Calculated properties

crystal; symmetry; case; method; volume [A^3/atom]
Co1 Fe1 Ni2; No. 123; -; r2SCAN; 10.9
InGaPSb; P2221; -; r2SCAN; 27.2
C1 N1 Nb1 Zr1; No. 51; -; SevenNet-0 (machine-learned potential); 11.9
ordered Hf₀.₅Ti₀.₅V₃; No. 11; superlattice, 2/2 stacking; r2SCAN; 14.9